Simulation summary

At the LAK on r2SCAN geometries level, an O atom (bonded to 1 In, 1 Ga and 2 Zn; 3.16 Å from the defect) at an O vacancy holding one H (charge +1; as H on metal; the missing O was bonded to 1 In and 2 Zn; nearest metals Zn at 2.0 Å, In at 2.1 Å, Zn at 2.3 Å, Ga at 2.8 Å and Ga at 3.0 Å) in InGaZnO4 in the amorphous phase (remark: such values missed their lab check; a learned potential made the glass) shows an oxygen-17 quadrupolar coupling C_Q of -2.27 MHz.
According to r2SCAN with semicore states, an O atom (bonded to 1 In and 3 Zn at 1.95 to 2.25 Å) in amorphous In-Zn oxide (In:Zn = 1:2) (defect-free, quenched sample 1) (remark: such values missed their lab check; a learned potential made the glass) has an oxygen-17 quadrupolar coupling C_Q of -3.33 MHz.
According to DFT (r2SCAN), an O atom (bonded to 3 Ga; 2.63 Å from the defect) at interstitial H (charge -1; as H on metal; nearest metals Ga at 1.6 Å, Ga at 2.2 Å, Ga at 3.2 Å, Ga at 3.3 Å and In at 3.4 Å) in non-crystalline In–Ga–Zn oxide with [In]:[Ga]:[Zn] = 1:4:1 (remark: such values missed their lab check; a learned potential made the glass; usually not the lowest form at this charge; includes a lasting rearrangement of the glass) has an oxygen-17 quadrupolar coupling C_Q of 4.68 MHz and an EFG tensor asymmetry of 0.18.
According to HSE06 on r2SCAN geometries, an O atom (bonded to 3 Ga; 3.36 Å from the defect) at interstitial H (charge -1; as H on metal; nearest metals Ga at 1.7 Å, In at 2.0 Å, Ga at 3.1 Å, Ga at 3.2 Å and Ga at 3.2 Å) in amorphous In-Ga oxide (In:Ga = 1:5) (remark: such values missed their lab check; a learned potential made the glass; usually not the lowest form at this charge; includes a lasting rearrangement of the glass) has an oxygen-17 quadrupolar coupling C_Q of 4.78 MHz.
At the DFT (r2SCAN) level, an O atom (bonded to 4 In at 2.12 to 2.27 Å) in non-crystalline In–Ga–Zn oxide with [In]:[Ga]:[Zn] = 4:2:3 (defect-free, quenched sample 4) (remark: such values missed their lab check; a learned potential made the glass) shows an oxygen-17 quadrupolar coupling C_Q of -3.40 MHz and an EFG tensor asymmetry of 0.30.
At the HSE06 on r2SCAN geometries level, an O atom (bonded to 1 Ga and 2 Zn; 1.63 Å from the defect) at interstitial H (charge -1; as a hydroxyl; nearest metals Ga at 2.4 Å, Zn at 2.5 Å, Zn at 2.5 Å, Zn at 2.6 Å and Zn at 3.0 Å) in amorphous Ga-Zn-O with Ga:Zn = 1:2 (remark: such values missed their lab check; a learned potential made the glass; it may ionize in a larger cell; metals trap two of the electrons, and in HSE06 such forms are almost never as stable as charge +1) shows an oxygen-17 quadrupolar coupling C_Q of 3.78 MHz.
At the DFT (r2SCAN) level, an O atom (bonded to 1 Ga and 2 Zn; 3.04 Å from the defect) at an O vacancy holding one H (charge -1; as H on metal; the missing O was bonded to 2 Ga and 1 Zn; nearest metals Zn at 1.2 Å, Ga at 1.8 Å, Ga at 2.2 Å, Zn at 3.1 Å and Zn at 3.6 Å) in non-crystalline In–Ga–Zn oxide with [In]:[Ga]:[Zn] = 1:3:2 (remark: such values missed their lab check; a learned potential made the glass; metals trap two of the electrons, and in HSE06 such forms are almost never as stable as charge +1; includes a lasting rearrangement of the glass) shows an oxygen-17 quadrupolar coupling C_Q of 4.19 MHz and an EFG tensor asymmetry of 0.65.
At the DFT (r2SCAN) level, an O atom (bonded to 1 In and 2 Zn; 3.38 Å from the defect) at an O vacancy (charge +2; the missing O was bonded to 1 In and 3 Zn; nearest metals Zn at 1.8 Å, Zn at 2.7 Å, In at 3.1 Å, Zn at 3.5 Å and Ga at 3.6 Å) in non-crystalline In–Ga–Zn oxide with [In]:[Ga]:[Zn] = 2:1:2 (remark: such values missed their lab check; a learned potential made the glass; includes a lasting rearrangement of the glass) shows an oxygen-17 quadrupolar coupling C_Q of 3.71 MHz and an EFG tensor asymmetry of 0.88.
According to LAK on r2SCAN geometries, an O atom (bonded to 2 In and 1 Ga; 2.94 Å from the defect) at interstitial H (charge +1; as a hydroxyl; nearest metals Ga at 2.4 Å, In at 2.6 Å, In at 2.9 Å, In at 3.1 Å and In at 3.3 Å) in amorphous In-Ga-Zn oxide (In:Ga:Zn = 10:1:1) (remark: such values missed their lab check; a learned potential made the glass; includes a lasting rearrangement of the glass) has an oxygen-17 quadrupolar coupling C_Q of 4.43 MHz.